First-principles data

Calculations on intermetallic Rh4IrAl5 (P4/mmm) with r²SCAN yield a N(E) within ~0.2 eV of EF of 0.222 states/eV per atom. Calculations on Sr2ZrAlO6 (strontium zirconium aluminum oxide) (Fm-3m) with OFR2 yield a N(E) within ~0.2 eV of EF of 0.460 states/eV per atom. Calculations on intermetallic VRh2Ni (P4/mmm) with GAM yield a N(E) within ~0.2 eV of EF of 1.045 states/eV per atom and an average Fermi velocity of 2.386 10⁵ m/s. Calculations on HfCo4Pt (F-43m) with GGA-PBEsol yield a N(E) within ~0.2 eV of EF of 1.461 states/eV per atom, a spin polarization around the Fermi energy of -75.13 % and a largest local spin magnetic moment μ_spin of 1.440 μ_B. Calculations on zinc silicon arsenide (ZnSiAs2) (R3m) (at 3 GPa) with GGA-PBEsol yield a N(E) within ~0.2 eV of EF of 0.147 states/eV per atom. With SCAN, we obtain for B19 WIr (Pmma) (+1.5% biaxial strain in the (100) plane) a N(E) within ~0.2 eV of EF of 0.593 states/eV per atom, an average Fermi velocity of 5.790 10⁵ m/s, a total energy per atom referenced to zero strain of 14.41 meV atom⁻¹ and a mean in-plane stress (negative in compression) of 10.61 GPa. With GAM, we obtain for PdSi2 (palladium silicide) (Fm-3m) a N(E) within ~0.2 eV of EF of 0.298 states/eV per atom, an average Fermi velocity of 8.084 10⁵ m/s, a stiffness matrix element C11 of 137.9 GPa, a stiffness matrix element C12 of 164.1 GPa and a stiffness matrix element C44 of 36.48 GPa. Calculations on Y2CoGa3 (Cm) (on the lattice of Y2CoSn3) with DFT-LDA yield a N(E) within ~0.2 eV of EF of 0.870 states/eV per atom.